Calculated properties

Calculations on InGaTe2 (P-6m2) with PBE+D3(BJ) yield a ΔEf of -0.27 eV/atom.
With DFT (PBE), we obtain for cubic Al3 Cu1 (Pm-3m) a density of states within about 0.2 eV of the Fermi energy of 0.350 states/eV per atom and an average Fermi velocity of 12.43 10⁵ m/s.
Calculations on monoclinic Ge1 O6 Si2 (C2) (+2.4% uniaxial strain along [001]) with DFT (PBEsol) (remark: doubtful) yield an orientationally averaged effective hole mass (harmonic average) of 3.884 m_e.
With DFT (PBEsol), we obtain for rock salt lutetium monosulfide (Fm-3m) (-3% biaxial strain in the (110) plane, other dimensions held) a density of states within about 0.2 eV of the Fermi energy of 0.368 states/eV per atom, an average Fermi velocity of 10.05 10⁵ m/s, an energy relative to the unstrained structure of 30.65 meV/atom and an avg. in-plane stress (+ = tension) of -9.426 GPa.
With DFT (PBEsol), we obtain for CdGeSi2O7 (C2) a Ge-site bond length averaged over the 6 nearest neighbours of 1.906 Å.
With PET-MAD-S 1.6+D3(BJ) (machine-learned potential), we obtain for rhombohedral ordered AlP0.6Sb0.4 (R3m) (remark: without LO-TO splitting) a top zone-centre optical mode of 455 cm^-1.
Calculations on trigonal Se1 Sn1 Te1 (P-3m1) (on the lattice of WSeTe) with WC yield a density of states within about 0.2 eV of the Fermi energy of 0.563 states/eV per atom.
With DFT (PBEsol), we obtain for rhombohedral LaFeO3 (R-3c) (at 6 GPa) (remark: doubtful) an electron band mass of 1.13 m_e.
Calculations on tetragonal Cu1 Ta1 Zr1 (I4mm) with DFT (r2SCAN) yield a ΔEf of 0.05 eV/atom.
With SevenNet-0 (machine-learned potential), we obtain for thortveitite-type dimanganese diphosphate (+1% biaxial strain in the (100) plane, other dimensions held) an energy relative to the unstrained structure of 1.776 meV/atom and an avg. in-plane stress (+ = tension) of 2.337 GPa.
Calculations on osbornite (titanium(III) nitride) with RPBE (remark: without LO-TO splitting) yield a top zone-centre optical mode of 487 cm^-1.
With DFT-LDA, we obtain for orthorhombic ordered TiSe0.5S0.5 (Imm2) (-0.75% biaxial strain in the (100) plane) (remark: doubtful) a density of states within about 0.2 eV of the Fermi energy of 0.192 states/eV per atom.